Simulation summary

formula; space group; case; functional; result; expt.
Mg2O8Pt3; R-3m; (0001) surface, d_slab = 4.8 Å; DFT (PBEsol); "⟨dNN⟩ 1.942 Å; vertical distance between the film's topmost and bottommost nuclei 2.965 Å; shortest interatomic contact 1.900 Å"; -
Al3Ga2Sb5; C2; (100) surface, d_slab = 9.7 Å; DFT (PBE); VBM depth below vacuum 4.57 eV; -
GaAl2P3; Imm2; (010) surface, 17.5 Å film; r2SCAN meta-GGA; electron affinity (EA) 4.30 eV; -
alpha-silver orthovanadate; -; -; DFT (PBEsol); computed band gap Eg 0.79 eV; -
In2SSe; P-3m1; 2D slab, 2 monolayers; PBE+D3(BJ); electron affinity (EA) 4.83 eV; -
Al4InSb5; R3m; (11-20) surface, d_slab = 4.5 Å; PET-OMat-S (machine-learned potential); γ_surf 0.41 J/m^2; -
Ni; Fm-3m; (001) surface, 6.9 Å film; MACE-MPA-0 (machine-learned potential); γ_surf 3.18 J/m^2; Ni (Fm-3m): mean surface energy 2.28 J/m²
NNbTa; P3m1; tungsten incorporated on the niobium sublattice, 1 in every 9 substituted; r²SCAN+SOC; near-Fermi-level density of states (DOS, window half-width ≈ 0.4 eV) 0.402 states/eV per atom; -